Computed values

diamond cubic Si, Au-H pair (Au_Si–Hᵢ), charge +1, spin 1/2, about C1 symmetry, nucleus: Si with 3 Si at 2.33 to 2.36 Å and 1 Au at 2.49 Å, with the most spin; DFT-HSE06 (remark: the isotropic part lacks core polarization); isotropic ²⁹Si hyperfine coupling a -103 MHz; axial ²⁹Si hyperfine coupling b (A∥ = a + 2b) -33.5 MHz
alpha-quartz SiO₂, Pt-for-Si substitution, charge 0, spin 1, about C2 symmetry, nucleus: Si with 4 O at 1.61 to 1.63 Å, 3.17 Å from the atom with the most spin, mean of 2 alike; PBEsol on HSE06 geometries (remark: the isotropic part lacks core polarization); isotropic ²⁹Si hyperfine coupling a 3.83 MHz; axial ²⁹Si hyperfine coupling b (A∥ = a + 2b) -0.34 MHz
4H-SiC, B-H pair (B_C–Hᵢ), 4H polytype, charge -1, spin 1/2, on the quasi-cubic site of C, about Cs symmetry, nucleus: Si with 3 C at 1.89 to 1.91 Å and 1 B at 1.93 Å, 2.9 Å from the atom with the most spin, mean of 2 alike; r2SCAN on HSE06 geometries (remark: this charge is never the stable one; the isotropic part lacks core polarization); isotropic ²⁹Si hyperfine coupling a -17.3 MHz; axial ²⁹Si hyperfine coupling b (A∥ = a + 2b) -4.80 MHz
β-Si3N4 [P63/m], Si on N's site next to a vacancy of N, charge -3, spin 1/2, on the N site with 3 Si at a mean 1.74 Å and the N site with 3 Si at a mean 1.74 Å, about C1 symmetry, nucleus: Si with 3 N at 1.85 to 1.90 Å and 1 Si at 2.34 Å, with the most spin; DD-PBE0 on HSE06 geometries (remark: the isotropic part lacks core polarization); isotropic ²⁹Si hyperfine coupling a -334 MHz; axial ²⁹Si hyperfine coupling b (A∥ = a + 2b) -17.4 MHz